{"compound": "sulvanite (Cu3VS4)", "system": "(111) slab", "method": "r²SCAN+rVV10", "remark": "may be polar", "specific surface energy [J/m2]": 0.83}
{"compound": "BONH2(031) surface", "space_group": "P-1", "method": "r²SCAN+rVV10", "remark": "perhaps lowered by a distortion", "specific surface energy [J/m2]": 0.16}
{"compound": "Tl2HfF6", "space_group": "P-3m1", "method": "r²SCAN+rVV10", "cell volume per atom [Å³/atom]": 16.6}
{"compound": "GeSi5As4", "space_group": "C2/m", "method": "r²SCAN", "magnetic moment per atom [μB per atom]": 0.00}
{"compound": "Ta2ReRh", "space_group": "Fm-3m", "system": "gap: HSE06", "method": "Meep, on r²SCAN", "mask's best-focus shift between two pitches [nm]": 6.9, "dense L/S contrast of the mask [%]": 91.9}
{"compound": "RuIr2O6", "space_group": "P4_2/mnm", "method": "r²SCAN", "highest magnetic moment on any atom [μB]": 0.55, "J_s [T]": 0.03, "magnitude of the spin polarisation P at the Fermi energy [%]": 3, "energy of the lowest non-ferromagnetic order relative to the ferromagnetic state [meV per magnetic atom]": 11}
{"compound": "Tl2GaTi(AsO4)3", "space_group": "Cc", "method": "r²SCAN", "magnetic moment per atom [μB per atom]": 0.00}
{"compound": "In7Se2S7", "space_group": "P3m1", "method": "r²SCAN+rVV10", "variation of reflectance R with polarisation at 555 nm [points]": 2}